MgNa$_{2}$Cl$_{4}$ in Pbam by HSE06 => computed smallest direct gap 6.41 eV, computed E$_{gap}$ with SO coupling 6.39 eV
Sr5MnN5 in C2/m by r2SCAN => single-crystal elastic constant C46 -2.4 GPa
Fe$_{5}$Mn$_{3}$Ca$_{5}$Sr$_{3}$O$_{24}$ in P1 by r2SCAN+U => single-crystal elastic constant C45 0.8 GPa, single-crystal elastic constant C46 -0.1 GPa, single-crystal elastic constant C56 0.5 GPa
AmGa$_{2}$Cl$_{8}$ in P2/c by r2SCAN+rVV10 => Am-projected spin moment magnitude from a calculation with spin-orbit coupling 6.43 μ_B, total m$_{s}$ (with SOC) 6.87 μB per formula unit
Pd5In2 in Pnma by r2SCAN => worst-axis ρ$_{0λ}$ 27.2 ×10⁻¹⁶ Ω m²
Nb$_{2}$Se in P4/nmm by r2SCAN+rVV10 => selenium electric field gradient (V$_{zz}$) 3.83 ×10²¹ V/m², asymmetry parameter of the electric field gradient at Se 0.00
CuPt$_{2}$Ge in P4/mmm by r2SCAN => Drude plasma energy ħΩ_p 6.12 eV, rms Fermi velocity ⟨v_F²⟩^(1/2) 8.15 ×10⁵ m/s, product of resistivity and mean free path 11.1 ×10⁻¹⁶ Ω m², smallest intraband plasma frequency 5.05 eV, maximum Drude plasma frequency 7.83 eV, ρλ product along the best axis 6.88 ×10⁻¹⁶ Ω m²
MgCaTl$_{2}$Cl$_{6}$ in C2/m by r2SCAN+rVV10 => average Bader volume of Tl 31.6 Å^3, average Bader volume of Ca 12.7 Å^3, average Bader volume of Mg 5.4 Å^3, average Bader volume of Cl 30.4 Å^3